Calculated properties

| crystal | space group | theory | volume-normalised absorption cross-section of a small spherical particle in water over 400–700 nm [μm²/μm³] | volume-normalised absorption cross-section of a small spherical particle in water over 700–1350 nm [μm²/μm³] |
|---|---|---|---|---|
| CaTaRh | P4/nmm | r²SCAN | 16 | 7.5 |
| Sr2Ga2Ge3 | Cmcm | r²SCAN | 15 | 5.4 |
| LaPt2Zn3 | C2/m | r²SCAN | 21 | 4.1 |
| Sb3Se2 | R-3m | r²SCAN+rVV10 | 8.2 | 5.4 |
| Mg2InSn2 | P4/mbm | r²SCAN | 6.3 | 2.4 |
| Ag8Au2Ga | C2/m | r²SCAN | 35 | 1.2 |
| Mg5Zn6 | Cmmm | r²SCAN | 6.4 | 2.6 |
| TaMo2B2 | P4/mbm | r²SCAN | 12 | 4.7 |
| LaZnIn2 | Cmcm | r²SCAN | 12 | 4.0 |
| MgPd5As | P4/mmm | r²SCAN | 16 | 4.0 |
| Ge5Te6 | C2/m | r²SCAN+rVV10 | 9.1 | 2.8 |
| Cu2ZrIn | P63/mmc | r²SCAN | 12 | 4.6 |
| NbMn4Pt | F-43m | r²SCAN | 11 | 3.2 |
| CuAgIn4 | I4/mcm | r²SCAN | 7.5 | 2.2 |
| Ca2BiSb2 | P4/mbm | r²SCAN+rVV10 | 16 | 9.8 |
| Zr3Bi2Sb | Cmcm | r²SCAN+rVV10 | 12 | 4.2 |
| Y8As4PS3 | R-3m | r²SCAN | 9.2 | 22 |
| Au3Ga2Bi | Pmmn | r²SCAN | 11 | 2.9 |
| HfZr2Ni4Ge4 | Immm | r²SCAN | 13 | 4.5 |
| Ca5Si4 | C2/m | r²SCAN | 11 | 4.5 |
| Pd15AgSn4 | P4/mmm | r²SCAN | 15 | 3.5 |
| Ti6PdPt | Pm-3 | r²SCAN | 18 | 3.2 |
| NbWFe4 | F-43m | r²SCAN | 10 | 3.9 |
| Cr3RuN | Pm-3m | r²SCAN | 14 | 3.4 |
| WPd3Pt4 | I4/mmm | r²SCAN | 11 | 2.6 |
| Cu3Al | Immm | r²SCAN | 23 | 1.2 |
| LaRh3Pt2 | P6/mmm | r²SCAN | 13 | 3.5 |
| YNiCu2Ga | Imm2 | r²SCAN | 22 | 4.1 |
| Zr6Sb2As | Amm2 | r²SCAN | 18 | 3.7 |
| La2YNi2B2N3 | I4/mmm | r²SCAN | 17 | 15 |
| Y2NS | R-3m | r²SCAN | 27 | 14 |
| Mg2Ag6Sn | C2/m | r²SCAN | 15 | 3.5 |